Calculated properties

Zr3HfC4 in P4/mmm, -0.5% biaxial strain in the (001) plane by DFT-PBE => density of states within about 0.2 eV of the Fermi energy 0.142 states/eV per atom